Calculated properties

[r²SCAN] YV3O9 (space group C2221): formation energy = -2.79 eV per atom
[the study of doping limits (r2SCAN, against HSE06's band edges)] ramsdellite TiO2 (space group Pnma): n-type doping limit below the conduction-band bottom = 0.48 eV, p-type doping limit above the valence-band top = 2.04 eV
[HSE06] scheelite-type PbMoO4: calculated least direct gap = 4.12 eV, density = 6.70 g/cm³, energy above competing phases = -75 meV/atom [experiment: density = 6.95 g/cm³ (tetragonal 4/m, single crystal)]
[band alignment in G0W0 (on r2SCAN's bands)] CsYCdSe3(010) surface (space group Cmcm): ionisation energy by G0W0 = 4.29 eV, electron affinity by G0W0 at the most stable face = 0.55 eV
[r²SCAN] CeRh2Au (space group Fm-3m), (331) surface: work function = 3.41 eV
[r²SCAN] PrFe4B4(110) surface (space group P42/n): work function = 2.47 eV
[r2SCAN+U] β-ZnMoO4: bulk modulus = 150 GPa
[the filling of voids (a learned potential's choice of filling)] FeVSbO6 (space group P42nm): Li atoms taken up per formula unit = 2
[r²SCAN] LiMgPdGa (space group F-43m): formation energy = -0.56 eV per atom
[r²SCAN] Hf4NiGa (space group P4/mcc), (210) surface: surface energy = 2.09 J/m²
[r²SCAN] TiTaCu2 (space group P4/nmm): net magnetic moment = 0.00 μB per atom
[r2SCAN+rVV10] ThB4 (space group P4/mbm), (201) surface: surface energy = 2.31 J/m²
[r²SCAN] Zr5O2N (space group C2/c), interstitial Cl (remark: with one O atom pushed out of its site, with the framework broken): binding energy of one added Cl atom = 0.03 eV
[RPBE] ordered Hf0.5Ti0.5C(10-14) surface (space group R-3m): adsorption energy of C by RPBE = 2.05 eV
[r²SCAN] Sc2TeS2 (space group Fddd): bulk modulus = 57 GPa
[r2SCAN+rVV10] PbMgF6(01-12) surface (space group R-3): ionization potential = 10.46 eV
[RPBE] PdSnSe2 (space group Pmn21), (101) surface (remark: relaxed again to a volume 8% larger than its try's): adsorption energy of CO by RPBE = -0.26 eV, adsorption energy of COOH by RPBE = 0.15 eV, adsorption energy of CO less that of COOH by RPBE = -0.41 eV
[r2SCAN+rVV10] Ca2Pt2Sn (space group C2/c): volume = 22.3 Å³ per atom
[r²SCAN] Sc2CuSi (space group P21/m): volume = 18.1 Å³ per atom
[r2SCAN+rVV10] Sc6As5Te (space group C2/m): calculated band gap = 0.00 eV
[r²SCAN] V3Mn3Si2 (space group R32), no spin: volume = 11.5 Å³ per atom
[r²SCAN] ordered Hf0.5Ti0.5O2 (space group P21212): density = 7.15 g/cm³, energy above competing phases = 44 meV/atom, cohesive energy = 7.25 eV/atom [experiment: Hf0.5Ti0.5O2 (Pbcn): density = 7.21 g/cm³]
[HSE06] pseudobrookite-type CoTi2O5: volume = 11.3 Å³ per atom
[r²SCAN] HfCu2(10-12) surface (space group P6/mmm): work function = 3.94 eV